DFT results

Calculations on Ir4Fe (space group R-3m) with r2SCAN (remark: doubtful: two programs disagree under PBEsol) yield a magnetization M of 0.63 μB/atom. With PET-OMat-S (machine-learned potential), we obtain for PbNa2I4 (space group Imma) (Imma-type order, 62% pairs of dissimilar atoms) a polycrystalline transverse sound velocity of 1.409 km s⁻¹ and a θ_D from the mean sound velocity of 136.3 K. Calculations on Cu2Ni7 (space group P-31m) (at a pressure of 8 GPa) with PBEsol yield a length of lattice vector a of 4.214 Å, a c of 5.973 Å, a ρ_calc of 9.726 g/cm3, a ⟨d_NN⟩ of 2.419 Å, a smallest first-neighbour distance of nickel of 2.412 Å and a d_max from Ni to its first coordination shell of 2.449 Å. With SCAN+rVV10, we obtain for SnAuZr (space group P6_3mc) (remark: doubtful: it includes the strain energy of another functional's geometry) a ΔE relative to Pnma of -3.95 meV per atom.